Computed values

r²SCAN predicts that LaPt on amorphous Al2O3 (remark: a learned potential made the glass; this method failed a lab check: effective work function on HfO₂) has an effective metal work function of 3.43 eV. r²SCAN+rVV10 predicts that a film of Ti$_{3}$Al (10$\bar{1}$0) on cubic CdSe (110) (remark: this method failed a lab check: work of separation) has a work of separation of 1.95 J/m^2. r²SCAN+rVV10 gives Pna21 BiInO3(100) on F-43m GaAs(110) a work of separation of 1.25 J/m^2, a shortest interatomic distance across the interface of 1.89 Å and an interface dipole (ID) of -0.336 eV. r²SCAN+rVV10 with HSE06 band edges predicts that Pm-3m BaSnO3(110) on P42/mnm SnO2(100) has a valence-band edge of BaSnO$_{3}$ above that of SnO$_{2}$ of 0.162 eV and a conduction-band edge of BaSnO$_{3}$ above that of SnO$_{2}$ of -0.106 eV. r²SCAN+rVV10 with HSE06 band edges predicts that R-3 SbI3(0001) on P63/mmc MoTe2(0001) has a valence-band edge of SbI$_{3}$ above that of MoTe$_{2}$ of -1.00 eV and a conduction-band edge of SbI$_{3}$ above that of MoTe$_{2}$ of -0.0240 eV. r²SCAN+rVV10 with HSE06 band edges gives a SrSn (001)/cubic CdS (110) Schottky contact (remark: this method failed a lab check: a barrier's change between two metals on one substrate) a Schottky barrier height for electrons of 0.675 eV and a Schottky barrier height for holes of 1.44 eV. r²SCAN+rVV10 with HSE06 band edges predicts that a Zn (0001)/trigonal La$_{2}$O$_{3}$ (0001) Schottky contact, lattice match 2 (remark: this method failed a lab check: a barrier's change between two metals on one substrate) has a Schottky barrier height for electrons of 1.68 eV and a Schottky barrier height for holes of 3.60 eV. r²SCAN+rVV10 predicts that P63mc InN(0001)A on R-3m GaGeTe(0001) has a work of separation of 0.469 J/m^2 and a shortest interatomic distance across the interface of 1.90 Å.